Computed values

orthorhombic cobalt monosilicide (Immm) was studied in PBEsol, where its density equals 6.344 g/cm³, its mean distance to the nearest neighbour equals 2.301 Å, its lattice constant a equals 2.825 Å, its lattice constant b equals 4.896 Å, its lattice constant c equals 6.589 Å and its mean distance from the Co site to its 6 nearest neighbours equals 2.304 Å. In experiments on CoSi (cubic, P213), the density is 6.6 g/cm³.

La2NCl (R-3m) was studied in r2SCAN, where its density equals 6.166 g/cm³, its mean distance to the nearest neighbour equals 2.701 Å, its lattice constant a equals 3.772 Å, its lattice constant c equals 21.46 Å and its mean distance from the N site to its 6 nearest neighbours equals 2.564 Å.

Within r2SCAN, rhombohedral Au3 Cs1 Rb2 Sb2 (R-3m) is found to have a density of 6.836 g/cm³, a mean distance to the nearest neighbour of 3.069 Å, a lattice constant a of 6.602 Å, a lattice constant c of 21.97 Å and a mean distance from the Sb site to its 3 nearest neighbours of 2.665 Å.

Within r2SCAN, cubic Au1 Ca1 Cu1 La1 (F-43m) is found to have a density of 7.522 g/cm³, a mean distance to the nearest neighbour of 3.158 Å, a lattice constant a of 7.294 Å and a mean distance from the Au site to its 8 nearest neighbours of 3.158 Å.